collision-limit rate theory on ωB97M-V//ωB97X-D3(BJ) gives the exchange reaction Al(CH3)2Cl(g) + BH3(g) → AlH(CH3)2(g) + BH2Cl(g) (remark: not checked against measurements; no saddle was found, and the real rate may be far lower) a log10 of an upper bound on the reaction probability per collision (100 °C, high-pressure limit) of -9.7, a log10 of an upper bound on the reaction probability per collision (200 °C, high-pressure limit) of -7.6, a log10 of an upper bound on the reaction probability per collision (300 °C, high-pressure limit) of -6.1 and a log10 of an upper bound on the reaction probability per collision (400 °C, high-pressure limit) of -5.1.
ωB97X-D3(BJ) gives the vapor-phase conversion of NiCl2 into NiH(OH)Cl2 via H2O oxidative addition (remark: spin-contaminated; a species has a lower, rearranged form) a Hirshfeld charge on the Ni in the product of 0.27 e.
ωB97M-V//r2SCAN+rVV10 predicts that the reaction Si-H* + BuSH → Si-SBu* + H2 (BuSH = butanethiol) on β-Si3N4(0001) functionalized with Si-H (6.0 nm⁻²) and NH (6.0 nm⁻²) (surface cell area 1.50 nm²) (remark: not checked against measurements) has a reaction energy (from the separated reactants to the adsorbed products) of -0.76 eV, a reaction energy (from the separated reactants to the separated products) of -0.69 eV and a desorption energy of the gaseous product of 0.08 eV.
r2SCAN gives wurtzite Al0.67Sc0.33N doped with 16.7% Y on the cation sites ((0001) film, 0% epitaxial strain, one Al24Sc16Y8N48 SQS supercell) (remark: not checked against measurements) a longitudinal sound speed along c at open circuit of 7.77 km/s.
LAK + Landauer transport predicts that C at the Σ13(510)[001] symmetric tilt GB in bcc Mo (interstitial site, solute coverage 1.32 atoms/nm²) (remark: the same calculation in r2SCAN missed its lab check on pure metals' clean boundaries; may not be converged) has a specific resistance added to the clean boundary's of -0.013 fΩ m², a specific resistance of 0.612 fΩ m², a mean electron reflection probability of 42.2 % and a Landauer conductance per area of 0.6893 ×10¹⁵ S/m².
r2SCAN+rVV10//rev-vdW-DF2 predicts that the cyclic fragment cyclo[CCHCHCHCH] on the Si-terminated PtSi(011) slab (cell axes b < a < c) (remark: the same calculation in rev-vdW-DF2 missed its lab check) has a formation energy (against CH4(g) and H2(g)) of 5.89 eV.
HSE06-D3(BJ)//r2SCAN+rVV10 predicts that the reaction Ru(tmm)(CO)3 → Ru(tmm)(CO)2* + CO (Ru(tmm)(CO)3 = tricarbonyl(trimethylenemethane)ruthenium) at a full inhibitor layer of aniline (bound by aniline → C6H6N* + H*; 1.4 per nm²), less one molecule per cell, on a-SiO2 in the dried state (surface concentration of free OH: 1.4/nm²) with Si sites that are strained and exposed (surface cell area 1.45 nm²) (remark: not checked against measurements; one patch of a glass that a learned potential made; the slab has a lower form) has a reaction energy (from the separated reactants to the adsorbed products) of 0.34 eV and a reaction energy (from the separated reactants to the separated products) of 0.54 eV.
r2SCAN+rVV10 gives a polar o-phase (Pca21) ZrO2 (001) film with 6 layers of metal ions and vacuum on both sides (polar axis c, with 1 × (O added as a peroxide) on each face per 27 Å² cell, faces named by its polarization as cut) (remark: not checked against measurements; the film left that phase as it relaxed, and what it became depends on the search) a mean bond length in cation layer 1 (counted from the polarization's positive face) of 2.118 Å, a mean bond length in cation layer 2 (counted from the polarization's positive face) of 2.133 Å, a mean bond length in cation layer 3 (counted from the polarization's positive face) of 2.136 Å, a mean bond length in cation layer 4 (counted from the polarization's positive face) of 2.136 Å, a mean bond length in cation layer 5 (counted from the polarization's positive face) of 2.134 Å and a mean bond length in cation layer 6 (counted from the polarization's positive face) of 2.120 Å.
r2SCAN+rVV10 predicts that one Ru adatom on freestanding perfect h-BN monolayer with the in-plane lattice expanded by 4% biaxially (remark: not checked against measurements) has a barrier to pass through the sheet from where it lands of 4.48 eV.
LC-ωPBE-D3(BJ)/SMD//B3LYP-D4 predicts that the aqueous oxidation of the Ge-Si bond of GeF3-SiH3 (a cluster model of SiGe) by HO2⁻ (3 further explicit waters, etchant at 1 mol/L, multistep oxidation) (remark: this method missed its lab check; no saddle was found, so a constrained structure stands in for it; in ωB97M-V/SMD it lies below a neighboring minimum, so is no barrier from that side) has a Gibbs energy of the first transition state relative to the separated reactants (Si-O forms and Ge-Si breaks, 25 °C) of 11.1 kJ/mol.
ωB97M-V//ωB97X-D3(BJ) predicts that an intermediate of the gas-phase insertion TiBr4 + SiF2 → Ti(SiBrF2)Br3 (singlet, with both the old and the new bonds) (remark: not checked against measurements) has an enthalpy at 298 K relative to the separated reactants of -31.3 kJ/mol.
LAK on r2SCAN geometries predicts that an O atom (bonded to 1 Ga and 3 Zn; 3.83 Å from the defect) at interstitial H (charge +1; as a hydroxyl; nearest metals Ga at 2.3 Å, Ga at 2.3 Å, Zn at 2.7 Å, In at 2.8 Å and Zn at 3.0 Å) in In-Ga-Zn oxide (amorphous, 2:1:2 metal atomic ratio) (remark: such values missed their lab check; a learned potential made the glass) has a quadrupole coupling C_Q of ¹⁷O of -1.24 MHz.
RPBE//rev-vdW-DF2 gives adsorbed SiHCl3 on silicon-terminated MoSi2(10-11) (hexagonal polymorph) (remark: the same calculation in rev-vdW-DF2 missed its lab check) an adsorption energy (negative if bound) of 0.22 eV and a formation energy (against HCl(g), SiH4(g) and H2(g)) of -1.92 eV.
ωB97M-V//ωB97X-D3(BJ) gives electron-impact polar dissociation of InS gas to S⁻ + In⁺ (remark: not checked against measurements) a thermochemical threshold energy at 0 K of 6.64 eV.
PBEsol ΔSCF on r2SCAN+rVV10 geometries gives an F atom (in F5Mo; bonded to Mo; one of 2 alike) of the adsorbed product of the step MoF6 → MoF5* + F* on bare monoclinic HfO2(-111) (coverage 0.76 per nm²) (remark: its lab check passed, but had no case like this; the product may have lower forms) a core-level F 1s binding energy (from the vacuum level of the adsorbate-free surface, calibrated to one measured line) of 689.90 eV.
ωB97M-V with measured sublimation enthalpies and rev-vdW-DF2's formation energy of the solid gives the reaction Ti(N(CH3)2)3Cp(g) + 15/4 [AlH(CH3)2]2(g) → TiAl(s) + 13/2 Al(CH3)3(g) + 3 HCN(g) + 7/2 CH4(g) (remark: this method missed its lab check) a reaction enthalpy at 298 K of 2.87 eV.
PBEsol on r2SCAN geometries predicts that an added Li atom in a-Al2O3 (+1 charge state, average over supercells) (remark: not checked against measurements; a learned potential made the glass) has a barrier to migrate 10 Å from its lowest site of 1.84 eV.
HISS gives Be at an interstitial site (Be_i) in silicon-I (total magnetization (μB): 0 for q = +2, 1 for q = +1) (remark: one vibration describes it poorly; such values missed their lab check) a Huang Rhys factor (charge +2, from the geometry of charge +1) of 3.1, an effective phonon energy (charge +2, along the +2/+1 configuration coordinate) of 26 meV, a Huang Rhys factor (charge +1, from the geometry of charge +2) of 3.8, an effective phonon energy (charge +1, along the +2/+1 configuration coordinate) of 22 meV and an emission width at 0 K (hole capture at charge +1) of 0.02 eV.
r2SCAN+rVV10 gives boron-doped AlN, rocksalt phase, doping level 8.33% of cation sites (fully relaxed, single Al44B4N48 SQS) a mean Bader charge of Al of 2.54 e, a mean Bader charge of B of 2.26 e and a mean Bader charge of N of -2.52 e.
PBEsol (partly with r2SCAN force constants) + T-matrix and Boltzmann transport gives a F-on-N substitution (FN) in hexagonal indium nitride (q = +2, w/o free-carrier scattering, directional avg.) (remark: the same calculation in r2SCAN missed its lab check on dopants that give free carriers; the defect's scattering is probably a little low; the host's gap nearly or wholly closes in this functional) a lattice thermal conductivity at 300 K (1e17 defects/cm³) of 112 W/(m K), a lattice thermal conductivity at 300 K (1e18 defects/cm³) of 110 W/(m K), a lattice thermal conductivity at 300 K (1e19 defects/cm³) of 94.4 W/(m K), a lattice thermal conductivity at 300 K (1e20 defects/cm³) of 52.3 W/(m K) and a lattice thermal conductivity at 300 K (1e21 defects/cm³) of 20.9 W/(m K).
binary-encounter-Bethe (BEB) theory on Hartree-Fock orbitals with an ωB97M-V threshold gives gaseous HfCl(NH2) (name: amidochlorohafnium) (remark: not checked against measurements; Hartree-Fock's electronic state may differ from DFT's; the spin-orbit correction may lower a closed shell slightly too much) a peak total electron-impact ionization cross section of 10.8 Å² and an electron energy at the peak of the ionization cross section of 64 eV.
PBE0-D3(BJ)//ωB97X-D3(BJ) gives gaseous n-C5H12 (name: pentane) a vertical ionization energy of 10.78 eV and an adiabatic ionization energy of 9.84 eV.
RPBE on rescaled r2SCAN geometries gives a free-standing (001) nanofilm (thickness 1.77 nm) of niobium arsenide (NbAs) in No. 109 (12-atomic-layer asymmetric slab, ordered H adsorption on the Nb-terminated top side at 8.3 × 10¹⁴ atoms/cm², 300 K, conduction along the low-conductance in-plane <100> axis) (remark: not checked against measurements; functionals differ widely on its moments) a ballistic conductance per width (Fermi level shifted by -0.2 eV) of 7.57 G₀/nm, a ballistic conductance per width (Fermi level shifted by -0.1 eV) of 6.91 G₀/nm, a ballistic conductance per width (Fermi level shifted by +0.1 eV) of 4.13 G₀/nm and a ballistic conductance per width (Fermi level shifted by +0.2 eV) of 2.94 G₀/nm.
r2SCAN+rVV10 gives the etch step SF6(g) → 2 F (each on 2 Cu) + SF4 (on 1 Cu), where the SF4 is held only through its F, with no bond from its S to the surface (SF6 breaking its S-F bond) on bare Cu(110) (1.08 nm² cell) a F-S distance at the transition state (a bond that the reaction breaks) of 1.70 Å and a lower bound on the transition state's imaginary frequency of 311 cm-1.